DFT results

| crystal | space group | method | result |
|---|---|---|---|
| AlNbO6Sn2 | Amm2, no. 38 | mBJ | hole mass (harmonic mean over directions) 0.620 m_e |
| Ge5STe4 | R-3m, no. 166 | SevenNet-l3i5 (machine-learned potential) | lowest optical phonon at the zone centre (negative if imaginary) -102.7 cm⁻¹ |
| CdMgSe2 | R3m, no. 160 | GGA-PBEsol | calculated band gap 1.12 eV |
| Ru2Ni | Pnma | MACE-MPA-0 (machine-learned potential) | lowest optical phonon at the zone centre (negative if imaginary) 84.91 cm⁻¹ |